First-principles data

cubic Sc2O3 (space group Ia-3), La on Sc's site, on the 8a site with 6 O neighbours at a mean 2.12 Å / HSE (remark: less sure for a partly filled d or f shell; the carriers may be the host's own; a charge may not be stable; the host's gap may be too narrow) / transition level (2+/0) above E_v: 0.68 eV / transition level (2+/0) below E_c: 5.04 eV